[DFT (r2SCAN)] Cd1 Na6 Sn2 in C2/m, No. 12: minimum cadmium–tin bond distance d_min = 2.74 Å, minimum sodium–tin bond distance d_min = 3.17 Å, minimum sodium–cadmium bond distance d_min = 3.20 Å, distance between nearest sodium atoms = 3.21 Å
[DFT (r2SCAN)] LaCuTa2O7Br in P4/mmm: energy separation to the next valence band of the same spin = 0.88 eV
[hybrid DFT (HSE06)] SnGeI4 in P2/m: computed Eg = 2.34 eV
[DFT (r2SCAN)] Rb2CeZn3F12 in R-3m: hole eff. mass (ab plane) = 0.96 m_e
[DFT (r2SCAN)] Al1 La3 O6 in Cmc2₁, No. 36: hole effective mass along c = 1.9 m_e, mh* along b = 4.9 m_e, hole effective mass along a = 5.2 m_e
[DFT (r2SCAN)] Rh2 Sn3 Zr3 in P6̄2m, No. 189: average Bader charge of Zr = 1.53 e, average Bader charge of Rh = -1.49 e, average Bader charge of Sn = -0.53 e
[DFT (r2SCAN)] Co4 Ga3 Sc1 in P4/mmm, No. 123: density of states at the Fermi level = 0.32 per eV per atom
[DFT (r2SCAN)] Y3Ag5Al6 in Immm (remark: metallic, and in good metals electrons carry most of the heat): B/G = 1.94, vl = 5.08 km s⁻¹, vt = 2.81 km s⁻¹, average sound velocity = 3.13 km s⁻¹, Debye characteristic temperature = 346 K, κ_min = 0.82 W m⁻¹ K⁻¹
[DFT (r2SCAN)] Am2O2I in C2/m: shear modulus = 22.9 GPa, E = 59.8 GPa, negative ratio of transverse to axial strain = 0.30, mass density = 9.50 g/cm3, bulk modulus −V(∂P/∂V) = 48.6 GPa, universal anisotropic index = 0.48
[r²SCAN+rVV10] Eu1 Pb1 Te2 in P4/mmm, No. 123: cell volume per atom = 34.6 Å³ per atom
[DFT (r2SCAN)] ramsdellite TiO2 in Pnma: density-of-states mass of conduction electrons = 5.3 m_e, Nc at 300 K = 3e+20 cm⁻³, splitting between the lowest and second-lowest conduction bands = 0.07 eV, effective mass of holes = 2.0 m_e, mdh* = 3.3 m_e, effective DOS Nv (T = 300 K) = 1.5e+20 cm⁻³; vs experiment: TiO2 (anatase, I41/amd): hole mass 0.8 m_e (298 K)
[DFT (r2SCAN)] Mg1 Pd7 Sb2 in I4/mmm, No. 139: cell volume per atom = 17.6 Å³ per atom
[DFT (r2SCAN)] Zr3Cu in P4/mmm: plasma frequency = 3.38 eV, rms electron group velocity at EF = 3.64 ×10⁵ m/s, λ × ρ0 = 17.0 ×10⁻¹⁶ Ω m², min. plasma freq. = 2.78 eV, max. plasma freq. = 3.64 eV, ρλ along the most favorable axis = 14.5 ×10⁻¹⁶ Ω m²
[DFT (r2SCAN)] Ba4 Bi1 Sn1 in I4₁/amd, No. 141: barium 5p occupation number per atom = 6.0, occupied Ba 5p band centre relative to EF = -14.77 eV, tin 5s occupation number per atom = 1.7, occupied Sn 5s band centre relative to EF = -6.66 eV, tin 5p occupation number per atom = 4.4, occupied Sn 5p band centre relative to EF = -1.25 eV
[DFT (r2SCAN)] In1 Pd1 Sc2 in P4/mmm, No. 123: CIELAB lightness L* = 74, a* value = 1, b* coordinate in CIELAB colour space = 8, CIELAB chroma C* = 8
[DFT (r2SCAN)] Ga6 Pd1 Y2 in Fm3̄m, No. 225: volume-normalized absorption cross section of a small nanosphere in water (400–700 nm) = 12 μm²/μm³, volume-normalized absorption cross section of a small nanosphere in water (700–1350 nm) = 4.2 μm²/μm³